First-principles data

## tetragonal CrPd3Ti4 (110) surface (P4/mmm), 6.2 Å film
r2SCAN meta-GGA results
net moment: 0.6 μB per atom

## orthorhombic AlGa2Mn3 (Cmmm)
r2SCAN meta-GGA results
net moment: 1.4 μB per atom

## CaCrO3, film, in (001) orientation,, about 8 Å thick, with Se for the outermost O
r2SCAN meta-GGA results
net moment: 0.5 μB per atom

## orthorhombic Pt3VZn5 (Imm2)
DFT (PBEsol) results
net moment: 0.1 μB per atom

## orthorhombic VOBr2 (vanadium oxydibromide) (Immm), 2D sheet, 1 layer
r2SCAN+D3(BJ) results
net moment: 0.2 μB per atom

## trigonal Cl6CsInV (P312)
r2SCAN meta-GGA results
remark: not the ground state
net moment: 0.3 μB per atom

## tetragonal CoNiRu (I4mm)
HSE03 results
remark: doubtful
net moment: 1.5 μB per atom

## double perovskite La2LiO6Re
HSE06 hybrid DFT results
net moment: 0.2 μB per atom